| crystal | symmetry | system | theory | remark | result | experiment |
|---|---|---|---|---|---|---|
| Cd4SnO5 | I4 | - | GGA-PBEsol | - | volume 13.5 A^3/atom | - |
| Sc6ZrSnO2 | Cm | - | GGA-PBEsol | - | elastic-constant Debye temperature T_D 381.1 K | - |
| Cd2HgS2Se | Imm2 | - | Stillinger-Weber (force field) | - | min. optical phonon freq. at Γ (imag. as negative) 77.45 cm^-1 | - |
| rhombohedral LaGaO3 | - | - | SCAN0 | - | calculated VBM–CBM gap 6.67 eV | LaGaO3 (orthorhombic perovskite, Pnma): band gap 4.4 eV |
| delta-NbNi3 | - | - | r2SCAN meta-GGA | - | calculated VBM–CBM gap 0.00 eV | - |
| Ge3TeSeS4 | - | ultrathin sheet, using the Sn3TeSeS4 cell parameters | DFT-LDA | doubtful: the gap is so narrow that the bands may be inverted | hole eff. mass (directional harmonic avg.) 1.119 m_0 | - |
| Fe2IrZn | Cmmm | magnetic ordering: UUD | GGA-PBEsol | - | ⟨d_NN⟩ 2.565 angstrom | - |
| La3LuSc2O9 | P3m1 | - | HSE06 hybrid DFT | - | a 3.714 angstrom; lattice constant c 17.59 angstrom; crystal density 6.524 g cm⁻³; ⟨d_NN⟩ 2.252 angstrom | - |
| Pb3ZnS2Te2 | P3m1 | - | GGA-PBEsol | - | volume 34.4 A^3/atom | - |
| Zr3In2S6 | C2/m | (010) biaxial strain, ε = -2.25% | PET-OMAD-S (machine-learned potential) | - | volume 21.9 A^3/atom | - |
| ZnCoC4N4Se4 | I-4 | - | MACE-MPA-0 (machine-learned potential) | - | elastic tensor component C44 6.59 GPa; polycrystalline Poisson's ratio ν (Hill average) 0.225; longitudinal wave velocity of the polycrystalline aggregate 2.002 km/s; aggregate shear-wave velocity V_S 1.193 km/s; elastic-constant Debye temperature T_D 137.4 K | - |
| SnW3S7Te | P3m1 | - | r2SCAN+D3(BJ) | - | crystal density 7.131 g cm⁻³; ⟨d_NN⟩ 2.477 angstrom; a 3.310 angstrom; lattice constant c 25.09 angstrom; average nearest-neighbor distance at the 6-coordinate Sn site 2.517 angstrom | - |